Computed values

When BaLaSc6Au8Ge8 [P3] is calculated with r²SCAN, the density is 9.15 g/cm³, the energy above competing phases is 46 meV/atom, the cohesive energy is 4.45 eV/atom and the states at Fermi level is 0.12 per eV per atom. When the (100) surface plane of lithium tungsten oxide Li<sub>4</sub>WO<sub>5</sub> [C2/c, #15] is calculated with r²SCAN, the surface energy is 0.69 J/m².